Relaxed structures from a DFT study of Rh(MeCp)(chd) adsorbed on Rh(211) precovered with 7.3 CO per nm²

They can include metastable forms and reference structures, such as a clean host or a free molecule. Learned potentials proposed many of the starting structures, and made any amorphous part.

A slab (C25H15O13Rh121), relaxed in rev-vdW-DF2 with the first 60 atoms held:
174
Lattice="13.4753 0 0 -2.6951 13.2031 0 0 0 30" pbc="T T F"
Rh 6.738 0 6
Rh -0.27 1.32 6
Rh 6.199 2.641 6
Rh -0.808 3.961 6
Rh 5.66 5.281 6
Rh -1.347 6.601 6
Rh 5.121 7.922 6
Rh -1.887 9.242 6
Rh 4.582 10.562 6
Rh -2.426 11.883 6
Rh 2.156 0.44 6.778
Rh 8.624 1.76 6.778
Rh 1.617 3.081 6.778
Rh 8.085 4.401 6.778
Rh 1.078 5.721 6.778
Rh 7.546 7.042 6.778
Rh 0.539 8.362 6.778
Rh 7.007 9.682 6.778
Rh 0 11.002 6.778
Rh 6.468 12.323 6.778
Rh 11.05 0.88 7.556
Rh 4.043 2.2 7.556
Rh 10.511 3.521 7.556
Rh 3.504 4.841 7.556
Rh 9.972 6.161 7.556
Rh 2.965 7.482 7.556
Rh 9.433 8.802 7.556
Rh 2.426 10.122 7.556
Rh 8.894 11.443 7.556
Rh 1.887 12.763 7.556
Rh 0 0 8.334
Rh 6.468 1.32 8.334
Rh -0.539 2.641 8.334
Rh 5.929 3.961 8.334
Rh -1.078 5.281 8.334
Rh 5.39 6.601 8.334
Rh -1.617 7.922 8.334
Rh 4.851 9.242 8.334
Rh -2.156 10.562 8.334
Rh 4.312 11.883 8.334
Rh 8.894 0.44 9.112
Rh 1.887 1.76 9.112
Rh 8.355 3.081 9.112
Rh 1.347 4.401 9.112
Rh 7.816 5.721 9.112
Rh 0.808 7.042 9.112
Rh 7.277 8.362 9.112
Rh 0.27 9.682 9.112
Rh 6.738 11.002 9.112
Rh -0.269 12.323 9.112
Rh 4.312 0.88 9.89
Rh 10.78 2.2 9.89
Rh 3.773 3.521 9.89
Rh 10.241 4.841 9.89
Rh 3.234 6.161 9.89
Rh 9.702 7.482 9.89
Rh 2.695 8.802 9.89
Rh 9.163 10.122 9.89
Rh 2.156 11.443 9.89
Rh 8.624 12.763 9.89
Rh 6.195 2.639 10.63
Rh 12.663 3.957 10.647
Rh 5.65 5.273 10.641
Rh 5.107 7.92 10.643
Rh -1.887 9.246 10.648
Rh 11.046 11.879 10.638
Rh 13.197 1.315 10.652
Rh 12.111 6.603 10.657
Rh 4.571 10.576 10.653
Rh 4.031 13.2 10.657
Rh 2.136 0.424 11.428
Rh 8.607 1.762 11.421
Rh 1.602 3.083 11.424
Rh 8.071 4.392 11.421
Rh 1.049 5.718 11.412
Rh 7.536 7.042 11.41
Rh 0.525 8.356 11.429
Rh 6.982 9.679 11.414
Rh -0.026 10.999 11.439
Rh 6.438 12.316 11.429
Rh 11.04 0.891 12.194
Rh 4.036 2.207 12.178
Rh 10.504 3.523 12.203
Rh 3.5 4.853 12.184
Rh 9.975 6.151 12.208
Rh 2.97 7.482 12.197
Rh 9.425 8.797 12.207
Rh 2.435 10.099 12.187
Rh 8.873 11.435 12.191
Rh 1.902 12.763 12.179
Rh 10.743 13.178 12.946
Rh 6.447 1.323 12.985
Rh 5.918 3.98 12.975
Rh 12.385 5.277 12.972
Rh 5.39 6.582 12.988
Rh 4.865 9.218 13.018
Rh 11.266 10.568 12.954
Rh 12.898 2.627 13.074
Rh 11.824 7.908 13.084
Rh 4.294 11.888 13.214
Rh 8.861 0.456 13.682
Rh 7.781 5.722 13.687
Rh 7.243 8.347 13.727
Rh 1.839 1.714 13.832
Rh 1.317 4.411 13.758
Rh 0.799 7.029 13.763
Rh 6.686 10.968 13.776
Rh 8.249 3.078 13.862
Rh 0.209 9.679 13.862
Rh -0.353 12.303 13.959
Rh 2.085 11.415 14.429
Rh 4.322 0.932 14.48
Rh 3.813 3.533 14.519
Rh 8.619 12.747 14.512
Rh 10.724 2.209 14.557
Rh 10.252 4.842 14.579
Rh 3.207 6.168 14.611
Rh 9.634 7.481 14.577
Rh 2.783 8.866 14.626
Rh 9.19 10.139 14.569
C 0.427 2.854 14.864
C -0.624 8.019 14.885
C 1.972 0.459 15.425
Rh 5.277 7.894 15.353
C -0.277 10.869 15.41
C 4.616 11.981 15.415
C 7.802 3.028 15.646
H 4.821 13.044 15.629
C 5.711 11.011 15.657
C 10.518 0.739 15.928
C 4.517 2.344 15.927
C 2.853 4.645 15.898
H 6.256 5.515 15.935
C 9.583 11.666 15.891
O 0.115 2.879 16.006
C 2.441 7.389 15.984
O -0.913 7.822 16.019
C 3.368 11.442 16.029
C 10.841 3.568 16.059
C 9.851 6.105 16.076
C 9.698 8.9 16.055
C 5.085 9.785 16.245
H 6.573 11.392 16.226
H 7.694 7.475 16.3
C 3.619 10.005 16.298
O 1.79 0.492 16.582
O -0.493 10.763 16.559
C 6.004 6.233 16.726
O 7.588 3.009 16.78
H 5.256 0.071 16.906
C 6.792 7.382 16.906
O 10.098 11.825 16.928
O 10.063 0.6 17.005
O 2.369 4.471 16.953
O 4.804 2.324 17.067
O 2.008 7.4 17.077
H 3.077 9.581 17.15
C 2.696 12.214 17.148
O 11.051 3.572 17.205
O 9.683 6.078 17.234
O 9.871 8.938 17.211
H 5.534 9.519 17.206
H 1.725 11.78 17.426
H 4.69 4.788 17.72
C 5.154 5.768 17.808
H 3.349 12.17 18.041
H 7.191 9.065 18.227
C 6.863 8.014 18.27
H 7.696 7.482 18.772
C 4.967 6.501 18.927
H 4.831 8.618 18.855
C 5.589 7.849 19.11
H 4.32 6.116 19.719
H 5.817 8.024 20.173

A slab (C25H15O13Rh121), relaxed in rev-vdW-DF2 with the first 60 atoms held:
174
Lattice="13.4753 0 0 -2.6951 13.2031 0 0 0 30" pbc="T T F"
Rh 6.738 0 6
Rh -0.27 1.32 6
Rh 6.199 2.641 6
Rh -0.808 3.961 6
Rh 5.66 5.281 6
Rh -1.347 6.601 6
Rh 5.121 7.922 6
Rh -1.887 9.242 6
Rh 4.582 10.562 6
Rh -2.426 11.883 6
Rh 2.156 0.44 6.778
Rh 8.624 1.76 6.778
Rh 1.617 3.081 6.778
Rh 8.085 4.401 6.778
Rh 1.078 5.721 6.778
Rh 7.546 7.042 6.778
Rh 0.539 8.362 6.778
Rh 7.007 9.682 6.778
Rh 0 11.002 6.778
Rh 6.468 12.323 6.778
Rh 11.05 0.88 7.556
Rh 4.043 2.2 7.556
Rh 10.511 3.521 7.556
Rh 3.504 4.841 7.556
Rh 9.972 6.161 7.556
Rh 2.965 7.482 7.556
Rh 9.433 8.802 7.556
Rh 2.426 10.122 7.556
Rh 8.894 11.443 7.556
Rh 1.887 12.763 7.556
Rh 0 0 8.334
Rh 6.468 1.32 8.334
Rh -0.539 2.641 8.334
Rh 5.929 3.961 8.334
Rh -1.078 5.281 8.334
Rh 5.39 6.601 8.334
Rh -1.617 7.922 8.334
Rh 4.851 9.242 8.334
Rh -2.156 10.562 8.334
Rh 4.312 11.883 8.334
Rh 8.894 0.44 9.112
Rh 1.887 1.76 9.112
Rh 8.355 3.081 9.112
Rh 1.347 4.401 9.112
Rh 7.816 5.721 9.112
Rh 0.808 7.042 9.112
Rh 7.277 8.362 9.112
Rh 0.27 9.682 9.112
Rh 6.738 11.002 9.112
Rh -0.269 12.323 9.112
Rh 4.312 0.88 9.89
Rh 10.78 2.2 9.89
Rh 3.773 3.521 9.89
Rh 10.241 4.841 9.89
Rh 3.234 6.161 9.89
Rh 9.702 7.482 9.89
Rh 2.695 8.802 9.89
Rh 9.163 10.122 9.89
Rh 2.156 11.443 9.89
Rh 8.624 12.763 9.89
Rh 6.732 0.009 10.643
Rh 6.196 2.644 10.642
Rh 5.654 5.278 10.647
Rh 12.119 6.59 10.649
Rh 5.114 7.917 10.643
Rh 11.58 9.238 10.638
Rh 4.564 10.567 10.638
Rh 13.203 1.317 10.652
Rh 12.656 3.957 10.654
Rh 11.032 11.883 10.657
Rh 2.136 0.429 11.427
Rh 8.606 1.761 11.429
Rh 1.585 3.071 11.418
Rh 8.06 4.396 11.427
Rh 1.056 5.718 11.426
Rh 7.531 7.039 11.42
Rh 0.52 8.341 11.406
Rh 6.992 9.682 11.402
Rh -0.022 11.001 11.413
Rh 6.46 12.34 11.43
Rh 11.049 0.879 12.206
Rh 4.028 2.199 12.188
Rh 10.504 3.528 12.206
Rh 3.49 4.843 12.198
Rh 9.956 6.158 12.206
Rh 2.968 7.487 12.206
Rh 9.443 8.799 12.191
Rh 2.433 10.118 12.2
Rh 8.902 11.447 12.203
Rh 1.902 12.757 12.204
Rh 6.449 1.324 12.988
Rh 12.898 2.626 12.96
Rh 5.884 3.944 12.979
Rh 11.849 7.936 12.972
Rh 4.84 9.266 12.959
Rh 11.322 10.53 12.978
Rh 4.316 11.882 12.981
Rh 12.349 5.275 13.092
Rh 5.343 6.61 13.079
Rh 10.759 13.174 13.108
Rh 7.24 8.378 13.74
Rh 0.254 9.662 13.693
Rh 6.702 10.996 13.681
Rh 8.816 0.442 13.835
Rh 8.281 3.099 13.781
Rh 1.302 4.355 13.843
Rh 0.802 7.047 13.769
Rh -0.229 12.284 13.767
Rh 1.847 1.755 13.852
Rh 7.731 5.701 13.866
Rh 4.363 0.892 14.485
Rh 3.212 6.137 14.507
Rh 9.718 7.484 14.55
Rh 2.178 11.403 14.503
Rh 10.811 2.208 14.566
Rh 3.847 3.521 14.603
Rh 10.222 4.855 14.589
Rh 2.712 8.783 14.551
Rh 9.109 10.142 14.562
Rh 8.589 12.761 14.587
C 1.105 0.123 14.896
C -0.061 5.523 14.88
C 6.332 6.904 14.879
C 7.566 4.251 15.272
C 1.27 2.985 15.351
C 8.328 0.716 15.594
H 5.121 9.532 15.59
H -1.416 8.101 15.731
C 4.677 2.251 15.932
C 4.098 9.739 15.918
H -1.911 10.604 15.933
C 11.577 1.018 15.992
C 3.712 4.931 16.033
O -0.386 5.533 16.027
O 5.984 6.973 16.015
C 8.896 8.694 15.951
H 4.253 11.968 16
O -1.822 13.124 16.047
C 10.488 3.502 16.082
C 10.236 6.273 16.061
C 3.583 11.114 16.092
C 8.975 11.45 16.084
Rh 0.772 9.794 16.259
O 7.245 4.136 16.394
O 0.981 2.931 16.485
C -1.027 8.688 16.567
O 8.042 0.859 16.706
C -1.308 10.086 16.682
C 3.355 8.874 16.778
O 5.084 2.219 17.031
O 8.465 8.582 17.036
O 11.965 1.096 17.088
H 3.657 7.864 17.056
O 10.358 3.468 17.242
O 3.744 5.076 17.197
O 10.43 6.34 17.212
C 2.611 11.069 17.183
H 0.314 7.188 17.334
O 9.047 11.451 17.253
H 1.658 13.001 17.418
C -0.115 8.174 17.524
C 2.469 9.701 17.592
C -0.622 10.763 17.721
H -0.628 11.856 17.685
C 2.253 12.277 17.989
H 3.176 12.8 18.288
H 2.139 9.405 18.585
H 1.699 12.012 18.897
C -0.235 8.604 18.961
C -0.469 10.119 19.074
H -1.079 8.034 19.389
H 0.649 8.287 19.534
H -1.388 10.342 19.648
H 0.346 10.6 19.635

A slab (C25H15O13Rh121), relaxed in rev-vdW-DF2 with the first 60 atoms held:
174
Lattice="13.4753 0 0 -2.6951 13.2031 0 0 0 30" pbc="T T F"
Rh 6.738 0 6
Rh -0.27 1.32 6
Rh 6.199 2.641 6
Rh -0.808 3.961 6
Rh 5.66 5.281 6
Rh -1.347 6.601 6
Rh 5.121 7.922 6
Rh -1.887 9.242 6
Rh 4.582 10.562 6
Rh -2.426 11.883 6
Rh 2.156 0.44 6.778
Rh 8.624 1.76 6.778
Rh 1.617 3.081 6.778
Rh 8.085 4.401 6.778
Rh 1.078 5.721 6.778
Rh 7.546 7.042 6.778
Rh 0.539 8.362 6.778
Rh 7.007 9.682 6.778
Rh 0 11.002 6.778
Rh 6.468 12.323 6.778
Rh 11.05 0.88 7.556
Rh 4.043 2.2 7.556
Rh 10.511 3.521 7.556
Rh 3.504 4.841 7.556
Rh 9.972 6.161 7.556
Rh 2.965 7.482 7.556
Rh 9.433 8.802 7.556
Rh 2.426 10.122 7.556
Rh 8.894 11.443 7.556
Rh 1.887 12.763 7.556
Rh 0 0 8.334
Rh 6.468 1.32 8.334
Rh -0.539 2.641 8.334
Rh 5.929 3.961 8.334
Rh -1.078 5.281 8.334
Rh 5.39 6.601 8.334
Rh -1.617 7.922 8.334
Rh 4.851 9.242 8.334
Rh -2.156 10.562 8.334
Rh 4.312 11.883 8.334
Rh 8.894 0.44 9.112
Rh 1.887 1.76 9.112
Rh 8.355 3.081 9.112
Rh 1.347 4.401 9.112
Rh 7.816 5.721 9.112
Rh 0.808 7.042 9.112
Rh 7.277 8.362 9.112
Rh 0.27 9.682 9.112
Rh 6.738 11.002 9.112
Rh -0.269 12.323 9.112
Rh 4.312 0.88 9.89
Rh 10.78 2.2 9.89
Rh 3.773 3.521 9.89
Rh 10.241 4.841 9.89
Rh 3.234 6.161 9.89
Rh 9.702 7.482 9.89
Rh 2.695 8.802 9.89
Rh 9.163 10.122 9.89
Rh 2.156 11.443 9.89
Rh 8.624 12.763 9.89
Rh 6.72 -0.001 10.649
Rh 12.654 3.957 10.635
Rh 5.637 5.277 10.641
Rh 5.107 7.919 10.639
Rh 4.567 10.561 10.634
Rh 13.192 1.315 10.651
Rh 6.184 2.638 10.651
Rh 12.108 6.599 10.653
Rh 11.57 9.237 10.656
Rh 11.029 11.881 10.658
Rh 2.135 0.434 11.422
Rh 8.603 1.756 11.425
Rh 1.593 3.071 11.41
Rh 8.062 4.394 11.408
Rh 1.056 5.718 11.402
Rh 7.527 7.033 11.41
Rh 0.519 8.357 11.42
Rh 6.987 9.683 11.413
Rh -0.032 10.996 11.404
Rh 6.444 12.322 11.407
Rh 11.053 0.884 12.208
Rh 4.047 2.192 12.21
Rh 10.512 3.519 12.182
Rh 3.502 4.839 12.18
Rh 9.978 6.165 12.207
Rh 2.972 7.484 12.199
Rh 9.434 8.799 12.198
Rh 2.424 10.124 12.176
Rh 8.895 11.451 12.206
Rh 1.888 12.775 12.207
Rh -0.54 2.661 12.986
Rh 5.921 3.978 12.981
Rh -1.073 5.259 12.977
Rh 5.389 6.612 12.994
Rh 4.863 9.238 12.995
Rh 11.305 10.558 12.976
Rh 4.306 11.863 12.973
Rh 6.431 1.323 13.109
Rh 11.824 7.911 13.106
Rh 10.73 13.196 13.092
Rh 1.335 4.4 13.695
Rh 7.763 5.71 13.702
Rh 7.234 8.35 13.69
Rh 6.683 11 13.699
Rh 8.858 0.411 13.765
Rh 1.841 1.779 13.772
Rh 8.335 3.108 13.764
Rh 0.797 6.999 13.756
Rh 0.255 9.703 13.758
Rh -0.299 12.289 13.761
Rh 3.776 3.539 14.544
Rh 10.241 4.839 14.533
Rh 2.742 8.82 14.532
Rh 2.185 11.442 14.544
Rh 4.267 0.864 14.606
Rh 10.836 2.23 14.553
Rh 3.252 6.149 14.555
Rh 9.607 7.481 14.582
Rh 9.117 10.099 14.56
Rh 8.531 12.759 14.595
C 0.999 0.203 14.853
C 7.506 1.541 14.864
C -0.553 8.107 14.856
C 3.371 10.299 15.723
C 11.407 3.745 15.78
C 4.33 5.005 15.833
O 0.748 0.138 16.014
O 7.261 1.486 16.029
C 9.595 6.042 16.013
C 2.832 7.463 16.023
O -0.771 8.052 16.024
C 9.767 8.885 16.034
C 8.431 11.328 15.999
C 11.038 0.927 16.081
C 3.807 2.203 16.058
C 1.94 12.734 16.08
O 4.094 10.451 16.637
O 12.093 3.919 16.71
H 6.948 9.004 16.75
O 4.97 5.129 16.807
H 5.346 8.221 16.808
H 6.822 7.236 16.92
O 9.29 5.938 17.142
O 8.075 11.219 17.116
O 3.583 2.225 17.206
O 2.673 7.453 17.188
C 6.364 8.198 17.212
O 10.054 8.949 17.167
O 1.97 12.669 17.25
O 10.988 0.967 17.25
H 5.647 11.95 17.867
C 6.368 8.306 18.695
H 3.47 11.2 18.933
C 5.539 11.939 18.951
H 8.459 8.986 19.148
H 4.29 7.668 19.252
H 7.619 12.273 19.357
C 7.486 8.675 19.52
C 5.285 7.97 19.575
C 4.31 11.509 19.555
C 6.639 12.136 19.818
Rh 5.852 10.093 20.018
C 5.739 8.102 20.924
C 7.119 8.498 20.89
C 4.319 11.341 20.962
H 9.219 0.587 21.146
C 6.46 12.688 21.212
H 3.457 10.848 21.416
H 5.155 7.896 21.817
H 7.761 8.664 21.751
H 7.309 12.377 21.838
C 5.119 12.259 21.857
H 4.496 13.146 22.078
H 5.295 11.766 22.825
